freestanding HfO2 membrane with (111) faces and 5 cation layers, derived from the monoclinic P21/c polymorph, 49 Å² surface cell, 1 × (one O swapped for 2 F) on each of the top and bottom faces
functional: one-shot HSE06 on r2SCAN+rVV10 orbitals and geometries
remark: not checked against measurements; the k-mesh can miss a band edge
electron affinity (from the bulk band edge, mean of both faces): 3.02 eV

amorphous Ga2O3, O atom (neighbours Ga at 1.87 Å (which has 3 O), Ga at 1.87 Å (4 O), Ga at 1.94 Å (5 O); 2.42 Å from the defect) at an O vacancy (charge 0; the missing O was bonded to 3 Ga; nearest metals Ga at 1.3 Å, Ga at 1.7 Å, Ga at 3.0 Å, Ga at 3.2 Å and Ga at 3.3 Å)
functional: LAK with a full core hole on r2SCAN geometries
remark: such values missed their lab check; a learned potential made the glass; includes a lasting rearrangement of the glass
shift of the onset of the O K-edge absorption (relative to the same atom without the defect): -0.06 eV
shift of the centroid of the O K-edge absorption (relative to the same atom without the defect): -0.28 eV

gas-phase ion-pair dissociation e⁻ + RuH4 → RuH3⁺ (rearranged) + H⁻ + e⁻
functional: PBE0-D3(BJ)//ωB97X-D3(BJ)
remark: not checked against measurements
thermochemical threshold energy at 0 K: 9.94 eV

aqueous half-reaction [CuO(H2O)4]⁺ + H2O + H⁺ + e⁻ ⇌ [Cu(OH)(H2O)5]⁺
functional: PBE0-D3(BJ)/SMD//B3LYP-D4 with 12 explicit outer waters
remark: the method's mean absolute error on like measurements is 0.19 V
standard reduction potential vs SHE: 2.40 V

S_Al at the Σ5 (210)[001] STGB in L1₂ Al3Sc, solute replacing Al at 3.9 Å from the GB plane, coverage of 1 atom per 1.12 nm²
functional: r2SCAN meta-GGA
remark: not checked against measurements
segregation energy from a substitutional site in bulk Al3Sc (negative if bound): -0.42 eV

monolayer HfS2 supported by a polar CuInP2S6 monolayer, √3×√3 HfS2 on the Cu side of the 1×1 polar layer, rotated 30°, polar layer strained to match and polarized toward the interface
functional: HSE06 on r2SCAN+rVV10 geometries
remark: not checked against measurements
calculated band gap: 1.63 eV

fcc Cu(111) / melt-quenched TaN (≈ 10 Å) / fcc Cu(111) trilayer, energy minimum of 3 small configurations, bottom-up stacking, close-packed rows parallel, lead orientations aligned
functional: LAK + Landauer transport
remark: the same calculation in r2SCAN missed its lab check on sharp joins of pure metals; a learned potential made the glass
specific resistance: 3.36 fΩ m²
mean electron reflection probability: 78.9 %
Landauer conductance per area: 0.2349 ×10¹⁵ S/m²

a Ge dangling bond (backed by two Ge and one O) near the interface of HfO2 on Ge(001), 0.4 Å into the Ge from interface 2, the lower (001) face of Ge against HfO2, total charge +1, reaction: Ge-H + H on an anion → bare Ge + H2
functional: HSE06 hybrid DFT
remark: one path at one site in one model; the bonds that change differ from those named; may include a change elsewhere in the stack; not checked against measurements
forward barrier: 2.32 eV